amorphous In-Ga-Zn-O (In:Ga:Zn = 3:2:1), O atom (bonded to 3 In and 1 Ga; 3.55 Å from the defect) at an O vacancy with two H 2.1 and 4.1 Å away (charge +2; as one H on metal and a hydroxyl; the missing O was bonded to 1 In and 2 Ga; the metals nearest to the vacant site are Ga at 2.4 Å, In at 2.5 Å, Ga at 2.6 Å, In at 3.2 Å and In at 3.3 Å) by HSE06 on r2SCAN geometries (remark: such values missed their lab check; a learned potential made the glass) → NQCC C_Q for ¹⁷O 2.97 MHz
indium gallium oxide (amorphous, 1 In per 1 Ga), O atom (bonded to 2 In and 1 Ga; 2.80 Å from the defect) at an O vacancy (charge +2; the missing O was bonded to 3 In; nearest metals In at 2.7 Å, In at 2.7 Å, Ga at 2.8 Å, In at 2.9 Å and In at 3.2 Å) by DFT (r2SCAN) (remark: such values missed their lab check; a learned potential made the glass) → NQCC C_Q for ¹⁷O 4.69 MHz, ηQ 0.43
amorphous In-Ga-Zn-O (In:Ga:Zn = 2:3:1), O atom (bonded to 2 In and 1 Ga; 2.60 Å from the defect) at an O vacancy holding two H (charge +2; as one H on metal and a hydroxyl; the missing O was bonded to 2 In and 2 Ga; nearest metals Ga at 1.9 Å, Ga at 2.4 Å, In at 2.5 Å, In at 3.0 Å and In at 3.4 Å) by HSE06 on r2SCAN geometries (remark: such values missed their lab check; a learned potential made the glass) → NQCC C_Q for ¹⁷O 6.46 MHz
amorphous In-Ga-Zn-O (In:Ga:Zn = 2:1:2), O atom (bonded to 2 In and 2 Zn; 3.12 Å from the defect) at interstitial H (charge -1; as a hydroxyl; nearest metals Zn at 2.4 Å, Zn at 2.5 Å, In at 2.7 Å, In at 2.9 Å and In at 3.0 Å) by HSE06 on r2SCAN geometries (remark: such values missed their lab check; a learned potential made the glass; it may ionize in a larger cell; metals trap two of the electrons, and in HSE06 such forms are almost never as stable as charge +1; includes a lasting rearrangement of the glass) → NQCC C_Q for ¹⁷O -1.65 MHz
gallium zinc oxide (amorphous, 2 Ga per 1 Zn), O atom (bonded to 2 Ga and 1 Zn; to 2 Ga without the defect; 3.54 Å from the defect) at an O vacancy (charge +2; the missing O was bonded to 2 Ga and 1 Zn; nearest metals Ga at 1.9 Å, Ga at 2.2 Å, Zn at 2.5 Å, Ga at 3.4 Å and Ga at 3.5 Å) by DFT (r2SCAN) (remark: such values missed their lab check; a learned potential made the glass) → NQCC C_Q for ¹⁷O 5.63 MHz, ηQ 0.41
amorphous In-Ga-Zn oxide (In:Ga:Zn = 5:1:6), O atom (bonded to 2 In, 1 Ga and 1 Zn; 3.96 Å from the defect) at interstitial H (charge -1; as H on metal; nearest metals In at 1.8 Å, In at 1.9 Å, In at 2.8 Å, Ga at 3.1 Å and In at 3.5 Å) by HSE06 on r2SCAN geometries (remark: such values missed their lab check; a learned potential made the glass; usually not the lowest form at this charge; includes a lasting rearrangement of the glass) → NQCC C_Q for ¹⁷O 3.77 MHz
amorphous In-Ga-Zn-O (In:Ga:Zn = 3:1:1), O atom (bonded to 3 In and 1 Zn; 2.51 Å from the defect) at an O vacancy holding one H (charge -1; as H on metal; the missing O was bonded to 3 In and 1 Zn; nearest metals In at 2.0 Å, Zn at 2.2 Å, In at 2.3 Å, In at 2.3 Å and Ga at 3.0 Å) by HSE06 on r2SCAN geometries (remark: such values missed their lab check; a learned potential made the glass; it may ionize in a larger cell; metals trap two of the electrons, and in HSE06 such forms are almost never as stable as charge +1; includes a lasting rearrangement of the glass) → NQCC C_Q for ¹⁷O -2.91 MHz
amorphous In-Ga-Zn oxide (In:Ga:Zn = 1:3:2), O atom (bonded to 1 In and 2 Ga; 2.81 Å from the defect) at interstitial H (charge +1; as a hydroxyl; nearest metals Ga at 2.4 Å, In at 2.5 Å, In at 2.5 Å, Zn at 2.7 Å and Ga at 2.9 Å) by LAK on r2SCAN geometries (remark: such values missed their lab check; a learned potential made the glass) → NQCC C_Q for ¹⁷O 3.03 MHz